With r2SCAN+U, we obtain for FeBiO4 (space group I41md, #109) (remark: without scattering by spins) a lattice thermal conductivity along the a axis at 300 K from the Boltzmann transport equation with r2SCAN+U of 10.45 W m-1 K-1, a lattice contribution to the thermal conductivity along b at 300 K (Peierls–Boltzmann equation, r2SCAN with a Hubbard U correction) of 10.45 W m-1 K-1, a c-axis lattice thermal conductivity at 300 K from the Boltzmann transport equation with r2SCAN+U of 12.80 W m-1 K-1, a lattice thermal conductivity along the most conductive direction at 300 K (BTE, r2SCAN+U) of 12.80 W m-1 K-1 and a κl,avg (300 K, isotopically pure, BTE, r²SCAN+U) of 11.24 W m-1 K-1.
Calculations on Ta2NiMg2O8 (space group C2/c, #15) with r2SCAN+U (remark: without scattering by spins) yield a lattice thermal conductivity along the a axis at 300 K from the Boltzmann transport equation with r2SCAN+U of 4.92 W m-1 K-1, a lattice contribution to the thermal conductivity along b at 300 K (Peierls–Boltzmann equation, r2SCAN with a Hubbard U correction) of 5.08 W m-1 K-1, a c-axis lattice thermal conductivity at 300 K from the Boltzmann transport equation with r2SCAN+U of 6.51 W m-1 K-1, a lattice thermal conductivity along the most conductive direction at 300 K (BTE, r2SCAN+U) of 6.57 W m-1 K-1 and a κl,avg (300 K, isotopically pure, BTE, r²SCAN+U) of 5.53 W m-1 K-1.
Calculations on TaMnO4 (space group P-1, #2) with r2SCAN+U (remark: without scattering by spins) yield a lattice thermal conductivity along the a axis at 300 K from the Boltzmann transport equation with r2SCAN+U of 8.38 W m-1 K-1, a lattice contribution to the thermal conductivity along b at 300 K (Peierls–Boltzmann equation, r2SCAN with a Hubbard U correction) of 10.13 W m-1 K-1, a c-axis lattice thermal conductivity at 300 K from the Boltzmann transport equation with r2SCAN+U of 6.64 W m-1 K-1, a lattice thermal conductivity along the most conductive direction at 300 K (BTE, r2SCAN+U) of 11.05 W m-1 K-1 and a κl,avg (300 K, isotopically pure, BTE, r²SCAN+U) of 8.52 W m-1 K-1.
With r2SCAN+U, we obtain for FeS2O6 (space group P-1, #2) (remark: without scattering by spins) a lattice thermal conductivity along the a axis at 300 K from the Boltzmann transport equation with r2SCAN+U of 2.56 W m-1 K-1, a lattice contribution to the thermal conductivity along b at 300 K (Peierls–Boltzmann equation, r2SCAN with a Hubbard U correction) of 1.89 W m-1 K-1, a c-axis lattice thermal conductivity at 300 K from the Boltzmann transport equation with r2SCAN+U of 1.84 W m-1 K-1, a lattice thermal conductivity along the most conductive direction at 300 K (BTE, r2SCAN+U) of 2.61 W m-1 K-1 and a κl,avg (300 K, isotopically pure, BTE, r²SCAN+U) of 2.08 W m-1 K-1.
Calculations on Cr2O5P (space group C2/c, #15) with r2SCAN+U (remark: without scattering by spins) yield a lattice thermal conductivity along the a axis at 300 K from the Boltzmann transport equation with r2SCAN+U of 9.54 W m-1 K-1, a lattice contribution to the thermal conductivity along b at 300 K (Peierls–Boltzmann equation, r2SCAN with a Hubbard U correction) of 5.13 W m-1 K-1, a c-axis lattice thermal conductivity at 300 K from the Boltzmann transport equation with r2SCAN+U of 6.44 W m-1 K-1, a lattice thermal conductivity along the most conductive direction at 300 K (BTE, r2SCAN+U) of 9.56 W m-1 K-1 and a κl,avg (300 K, isotopically pure, BTE, r²SCAN+U) of 6.81 W m-1 K-1.
Calculations on V2CrKO7 (space group P2/c, #13) with r2SCAN+U (remark: without scattering by spins) yield a lattice thermal conductivity along the a axis at 300 K from the Boltzmann transport equation with r2SCAN+U of 1.33 W m-1 K-1, a lattice contribution to the thermal conductivity along b at 300 K (Peierls–Boltzmann equation, r2SCAN with a Hubbard U correction) of 4.68 W m-1 K-1, a c-axis lattice thermal conductivity at 300 K from the Boltzmann transport equation with r2SCAN+U of 5.97 W m-1 K-1, a lattice thermal conductivity along the most conductive direction at 300 K (BTE, r2SCAN+U) of 5.97 W m-1 K-1 and a κl,avg (300 K, isotopically pure, BTE, r²SCAN+U) of 3.96 W m-1 K-1.
Calculations on NiCu2O3 (space group Pmmn, #59) with r2SCAN+U (remark: without scattering by spins) yield a lattice thermal conductivity along the a axis at 300 K from the Boltzmann transport equation with r2SCAN+U of 23.98 W m-1 K-1, a lattice contribution to the thermal conductivity along b at 300 K (Peierls–Boltzmann equation, r2SCAN with a Hubbard U correction) of 19.77 W m-1 K-1, a c-axis lattice thermal conductivity at 300 K from the Boltzmann transport equation with r2SCAN+U of 14.59 W m-1 K-1, a lattice thermal conductivity along the most conductive direction at 300 K (BTE, r2SCAN+U) of 23.98 W m-1 K-1 and a κl,avg (300 K, isotopically pure, BTE, r²SCAN+U) of 19.79 W m-1 K-1.
Calculations on Mn2Sr2O5 (space group Pbam, #55) with r2SCAN+U (remark: without scattering by spins) yield a lattice thermal conductivity along the a axis at 300 K from the Boltzmann transport equation with r2SCAN+U of 4.52 W m-1 K-1, a lattice contribution to the thermal conductivity along b at 300 K (Peierls–Boltzmann equation, r2SCAN with a Hubbard U correction) of 4.18 W m-1 K-1, a c-axis lattice thermal conductivity at 300 K from the Boltzmann transport equation with r2SCAN+U of 6.35 W m-1 K-1, a lattice thermal conductivity along the most conductive direction at 300 K (BTE, r2SCAN+U) of 6.35 W m-1 K-1 and a κl,avg (300 K, isotopically pure, BTE, r²SCAN+U) of 5.04 W m-1 K-1.
Calculations on TaVO4 (space group I41md) with r2SCAN+U (remark: without scattering by spins) yield a lattice thermal conductivity along the a axis at 300 K from the Boltzmann transport equation with r2SCAN+U of 11.53 W m-1 K-1, a lattice contribution to the thermal conductivity along b at 300 K (Peierls–Boltzmann equation, r2SCAN with a Hubbard U correction) of 11.53 W m-1 K-1, a c-axis lattice thermal conductivity at 300 K from the Boltzmann transport equation with r2SCAN+U of 10.98 W m-1 K-1, a lattice thermal conductivity along the most conductive direction at 300 K (BTE, r2SCAN+U) of 11.53 W m-1 K-1 and a κl,avg (300 K, isotopically pure, BTE, r²SCAN+U) of 11.35 W m-1 K-1.
With r2SCAN+U, we obtain for Mn2GeO4 (space group Fd-3m, #227) (remark: without scattering by spins) a lattice thermal conductivity along the a axis at 300 K from the Boltzmann transport equation with r2SCAN+U of 10.80 W m-1 K-1, a lattice contribution to the thermal conductivity along b at 300 K (Peierls–Boltzmann equation, r2SCAN with a Hubbard U correction) of 10.80 W m-1 K-1, a c-axis lattice thermal conductivity at 300 K from the Boltzmann transport equation with r2SCAN+U of 10.80 W m-1 K-1, a lattice thermal conductivity along the most conductive direction at 300 K (BTE, r2SCAN+U) of 10.80 W m-1 K-1 and a κl,avg (300 K, isotopically pure, BTE, r²SCAN+U) of 10.85 W m-1 K-1.
Calculations on mullite-type Mn2YO5 with r2SCAN+U (remark: without scattering by spins) yield a lattice thermal conductivity along the a axis at 300 K from the Boltzmann transport equation with r2SCAN+U of 8.01 W m-1 K-1, a lattice contribution to the thermal conductivity along b at 300 K (Peierls–Boltzmann equation, r2SCAN with a Hubbard U correction) of 11.02 W m-1 K-1, a c-axis lattice thermal conductivity at 300 K from the Boltzmann transport equation with r2SCAN+U of 13.73 W m-1 K-1, a lattice thermal conductivity along the most conductive direction at 300 K (BTE, r2SCAN+U) of 13.73 W m-1 K-1 and a κl,avg (300 K, isotopically pure, BTE, r²SCAN+U) of 10.96 W m-1 K-1.
With r2SCAN+U, we obtain for Mn3Ba4O10 (space group Cmce, #64) (remark: without scattering by spins) a lattice thermal conductivity along the a axis at 300 K from the Boltzmann transport equation with r2SCAN+U of 3.82 W m-1 K-1, a lattice contribution to the thermal conductivity along b at 300 K (Peierls–Boltzmann equation, r2SCAN with a Hubbard U correction) of 2.27 W m-1 K-1, a c-axis lattice thermal conductivity at 300 K from the Boltzmann transport equation with r2SCAN+U of 2.91 W m-1 K-1, a lattice thermal conductivity along the most conductive direction at 300 K (BTE, r2SCAN+U) of 3.82 W m-1 K-1 and a κl,avg (300 K, isotopically pure, BTE, r²SCAN+U) of 3.01 W m-1 K-1.